Simulation summary

Co substituting for Pd (site 2 of 2) in HfFePd6 (space group P63/mmc) (1 in 24) was studied in r²SCAN, where its ΔE_sub equals 1.0 eV.
Within r2SCAN+rVV10+SOC, germanium substituting for gallium (next to 2 N) in Ga3NAs2 (space group C2221) (substituted fraction x = 1/12) (remark: doubtful: the cell isn't fully relaxed) is found to have a ΔE_sub of 1.7 eV.
Within r²SCAN, europium substituting for lanthanum in A-La2O3 (substituted fraction x = 1/18) is found to have a ΔE_sub of 1.5 eV.
Zirconium substituting for scandium (8-fold site) in Sc5Ge3 (space group P63/mcm) (substituted fraction x = 1/20) was studied in PBEsol, where its ΔE_sub equals 0.2 eV.
Within PBEsol, gallium substituting for cadmium (site 4 of 4) in ordered Cd0.8Hg0.2Se0.2Te0.8 (space group P1) (substituted fraction x = 1/12) is found to have a ΔE_sub of 0.8 eV.
Within SevenNet-l3i5 (machine-learned potential), platinum substituting for palladium (site 3 of 3) in ordered SrPd2Ge1.5Si0.5 (space group P-4m2) (substituted fraction x = 1/16) is found to have a ΔE_sub of -0.5 eV.
As substituting for O (2-fold site) in α-V2O5 (space group Pmmn) (1 in 20) was studied in SCAN+rVV10 (remark: doubtful: it includes the strain energy of another functional's geometry), where its ΔE_sub equals 2.3 eV.
Silicon substituting for oxygen in rhombohedral TiBaO3 (substituted fraction x = 1/21) was studied in PBEsol, where its ΔE_sub equals 9.8 eV.
Scandium substituting for mercury in HgTe (space group P3221) (substituted fraction x = 1/12) was studied in LDA (remark: doubtful: it includes the strain energy of another functional's geometry), where its ΔE_sub equals -2.1 eV.
Titanium substituting for zirconium (site 1 of 2) in MoZrHfN3 (space group P-6m2) (substituted fraction x = 1/8) was studied in PBEsol, where its ΔE_sub equals 0.1 eV.
Pb substituting for Al (4-fold site) in CaPtAl4 (space group P21/m) (1 in 16) was studied in SCAN+rVV10 (remark: doubtful: it includes the strain energy of another functional's geometry), where its ΔE_sub equals 1.6 eV.
Germanium substituting for gallium (site 1 of 4) in ordered In0.5Ga0.5P0.125Sb0.875 (space group Pm) (substituted fraction x = 1/8) was studied in r²SCAN (remark: doubtful), where its ΔE_sub equals 1.2 eV.
Lithium substituting for silver (12-fold site) in Al4Ag8Y (space group C2/m) (substituted fraction x = 1/16) was studied in PBEsol, where its ΔE_sub equals -0.1 eV.
Within LDA, indium substituting for magnesium in Cu2Mg2Sr3As4 (space group P-3m1) (substituted fraction x = 1/8) (remark: doubtful: it includes the strain energy of another functional's geometry) is found to have a ΔE_sub of 1.5 eV.
Bi substituting for Cu in stannite Cu2HgSiTe4 (space group I-42m) (1 in 8) was studied in HSE06 (remark: doubtful), where its ΔE_sub equals 3.0 eV.
Within LDA, chlorine substituting for selenium (3-fold site) in laitakarite (Bi4Se3) (substituted fraction x = 1/12) is found to have a ΔE_sub of -0.4 eV.
Lead substituting for bismuth (site 1 of 2) in SiBi4Te7 (space group P-3m1) (substituted fraction x = 1/16) was studied in optB86b-vdW (remark: doubtful: it includes the strain energy of another functional's geometry), where its ΔE_sub equals 0.0 eV.
Lead substituting for indium in In2GeSiO7 (space group Cm) (substituted fraction x = 1/6) was studied in GAM (remark: doubtful: it includes the strain energy of another functional's geometry), where its ΔE_sub equals 2.0 eV.
Bismuth substituting for silicon (5-fold site) in GaPt7Ca2Si3 (space group I-4m2) (substituted fraction x = 1/6) was studied in HSE06, where its ΔE_sub equals 2.6 eV.
Within PBEsol, palladium substituting for rhodium (site 2 of 2) in RhSi3As2 (space group P1) (substituted fraction x = 1/6) is found to have a ΔE_sub of 0.9 eV.
Ti substituting for V in VMoPtNi (space group Pmmm) (1 in 8) was studied in PBEsol, where its ΔE_sub equals -0.6 eV.
Yttrium substituting for hafnium (4-fold site) in PdHf6As2 (space group P31m) (substituted fraction x = 1/18) was studied in r2SCAN+SOC (remark: doubtful: it includes the strain energy of another functional's geometry), where its ΔE_sub equals 0.6 eV.
Sb substituting for Bi in Pd5ZnBi (space group P4/mmm) (1 in 4) was studied in r²SCAN, where its ΔE_sub equals -0.7 eV.
Lutetium substituting for strontium in WSrO4 (space group C2/c) (substituted fraction x = 1/4) was studied in LDA (remark: doubtful: it includes the strain energy of another functional's geometry), where its ΔE_sub equals 0.9 eV.
Within SevenNet-0 (machine-learned potential), aluminum substituting for zinc (site 1 of 2) in ordered ZnSn0.5Ge0.5N2 (space group I-4) (substituted fraction x = 1/8) is found to have a ΔE_sub of -2.6 eV.
Potassium substituting for hafnium (15-fold site) in Hf5Si3 (space group P63/mcm) (substituted fraction x = 1/20) was studied in MACE-MPA-0 (machine-learned potential), where its ΔE_sub equals 4.4 eV.
Within r2SCAN+SOC, gold substituting for iridium in ZnIr2Zr (space group Fm-3m) (substituted fraction x = 1/16) is found to have a ΔE_sub of 1.1 eV.
Within HSE06, C substituting for N in Ti3GeN2 (space group P63/mmc) (1 in 16) is found to have a ΔE_sub of 1.3 eV.
Copper substituting for cadmium in ordered Mg0.5Cd0.25Zn0.25S (space group I-42m) (substituted fraction x = 1/4) was studied in PBEsol, where its ΔE_sub equals 1.7 eV.
Ge substituting for Ga in Zr2GaC (space group R3m) (1 in 7) was studied in r2SCAN+SOC, where its ΔE_sub equals -0.4 eV.
Within PBEsol, hafnium substituting for yttrium (site 2 of 2) in InPd12Y3 (space group P4/mmm) (substituted fraction x = 1/6) is found to have a ΔE_sub of -0.4 eV.
Chlorine substituting for fluorine (site 3 of 3) in AgMg2F5 (space group Cmcm) (substituted fraction x = 1/30) was studied in r²SCAN, where its ΔE_sub equals 2.5 eV.